Computed values

HSE06 run on Ca₂WO₅ [P2₁/c, monoclinic] finished: net magnetic moment = 0.00 μB per atom
r2SCAN run on SrS₂ [C2/c, monoclinic] finished: net magnetic moment = 0.00 μB per atom